When conduction electrons in ordered HgTe0.8Se0.2 (space group R3m) is calculated with r²SCAN with spin–orbit coupling (remark: The undoped crystal's own electrons and holes change the coefficient by 10 μV/K or more up to 10¹⁹ per cm³ at 300 K, up to 10¹⁹ at 600 K and up to 10²⁰ at 900 K, and the second set's often at heavier doping and lower temperature too. Those values hang on the overlap, and on giving electrons and holes the same relaxation time. r2SCAN can close a real gap. HSE06 gives these bands no gap), the maximum power factor divided by relaxation time at 300 K is 2.9 ×10¹⁰ W/(m K² s), the maximum power factor divided by relaxation time at 600 K is 4.6 ×10¹⁰ W/(m K² s) and the maximum power factor divided by relaxation time at 900 K is 8.6 ×10¹⁰ W/(m K² s). We ran GW (G0W0@r²SCAN) on Tb3Cu3Sb4 (space group I-43d) (remark: 4f levels left out) and found that its theoretical lowest direct bandgap is 0.66 eV. When the cubic InAs(110)/cubic CsPbCl3(100) heterointerface is calculated with r²SCAN+rVV10 with HSE06 band edges (remark: this method missed its lab check), the CBO (InAs relative to CsPbCl3) is -0.52 eV. When Pt2AgB2 (space group I4/mmm) is calculated with r²SCAN, the platinum electric field gradient (V_zz) is -14.3 ×10²¹ V/m² and the η_Q(Pt) is 0.00. When Sn on Ga's site next to a vacancy of O in β-Ga2O3 (space group C2/m) is calculated with HSE (remark: Sn_Ga–v_O(+3) is lower with its parts further apart), the association energy (> 0 is attractive) for Fermi level at the host's own trapped hole's level is -1.22 eV. When Ba3CoC4 (space group C2/m) is calculated with r²SCAN, the mean spins by Hirshfeld partitioning (Co) is 0.86 μB. We ran r²SCAN with HSE06 band edges on a thulium-for-magnesium substitution (Tm_Mg) in Mg3V2O8 (magnesium orthovanadate) (space group R-3m) (in the growth regime where the defect forms most readily) (remark: further charges may be stable) and found that its formation energy (E_F = E_g/2) is 0.60 eV. We ran r²SCAN on SrRuSbO6 (space group P312) and found that its Sr RMS displacement per axis at 298 K is 0.088 Å, its Ru RMS displacement per axis at 298 K is 0.067 Å, its Sb RMS displacement per axis at 298 K is 0.067 Å and its O RMS displacement per axis at 298 K is 0.089 Å. When VIr2Pd (space group Amm2) is calculated with r²SCAN, the η_Q(Pd) is 0.50. When the titanium self-interstitial (Ti_i) in Ti3O3N2 (space group Cmcm) is calculated with r²SCAN with HSE06 band edges (remark: further charges may be stable), the E_CBM - E(+3/+2) is 0.60 eV. When In0.0625Al0.75Ga0.1875Sb/In0.375Ga0.625Sb on AlSb(110) is calculated with HSE06 with spin–orbit coupling, the theoretical energy gap of In0.375Ga0.625Sb is 0.348 eV. We ran r²SCAN on the 193Ir Mössbauer parameters of Mg3RuIr2Sn3 (space group P-62m) and found that its Mössbauer quadrupole splitting of iridium is 1.13 mm/s, its iridium electric field gradient (V_zz) is 7.33 ×10²¹ V/m² and its η_Q(Ir) is 0.00. When a fluorine-for-oxygen substitution (F_O) in Ba2YTaO6 (barium yttrium tantalate) (space group I4/m) (8h site at (0.24, 0.29, 0)) is calculated with r²SCAN with HSE06 band edges (remark: further charges may be stable), the relaxation energy E_rel (hole capture, initial charge 0) is 0.67 eV, the avg. phonon energy (h⁺ capture at q = 0) is 84 meV, the lower-bound Huang-Rhys factor for capture of a hole by the defect with charge 0 is 8.0, the classical barrier for nonradiative hole capture in charge state 0 is 6.63 eV and the peak emission energy E_em for hole capture at charge 0 (if radiative) is 4.21 eV. When Ba4Zn3Ge (space group Pmm2) is calculated with r²SCAN, the germanium electric field gradient (V_zz) is -4.77 ×10²¹ V/m², the η_Q(Ge) is 0.80, the absolute value of eQV_zz/h at the germanium nucleus is 22.6 MHz and the highest Ge NQR frequency is 3.56 MHz. When Nb on Sc's site in ScNbO4 (space group Pnc2) is calculated with r²SCAN with HSE06 band edges, the E(−1/−2) - E_VBM is 4.53 eV and the E_CBM - E(−1/−2) is 0.39 eV. We ran r²SCAN with spin–orbit coupling on Zn2InGaO5 (space group P6_3/mmc) and found that its 900 K thermoelectric power (TEP) without doping is -856 uV/K. When a cubic HfN(100) contact on orthorhombic ZnSb(010) is calculated with r²SCAN+rVV10 with HSE06 band edges (remark: this method failed a lab check: a barrier's change between two metals on one substrate), the electron Schottky barrier is 0.65 eV and the hole Schottky barrier is -0.07 eV. We ran r²SCAN on MgIrTaO6 (space group P4_2nm) and found that its iridium electric field gradient (V_zz) is 26.3 ×10²¹ V/m² and its η_Q(Ir) is 0.23. We ran r²SCAN with spin–orbit coupling on Ni2PdGa (space group P4/mmm) and found that its magnetocrystalline anisotropy constant is -0.20 MJ/m³ and its anisotropy energy E_ani is -0.031 meV per magnetic atom. We ran r²SCAN on ordered RuGa0.2Al0.8 (space group P4/mmm) and found that its hyperbolic bandwidth is 0.00 eV. When SrCuPS4 (space group I-4) is calculated with r²SCAN+rVV10 and r²SCAN, the electron effective mass including polaronic renormalisation is 6.3 m₀. When BaNiAuP (space group P4/nmm) is calculated with r²SCAN, the gold electric field gradient (V_zz) is 42.4 ×10²¹ V/m², the η_Q(Au) is 0.00, the absolute value of eQV_zz/h at the gold nucleus is 561 MHz and the highest Au NQR frequency is 281 MHz. We ran r²SCAN+U on CeBr3 (cerium bromide) (space group P6_3/m) and found that its Ce RMS displacement per axis at 0 K is 0.039 Å and its Br RMS displacement per axis at 0 K is 0.048 Å. We ran r²SCAN on Sm2CoGe2 (space group C2/m) and found that its formation energy is -0.74 eV atom⁻¹.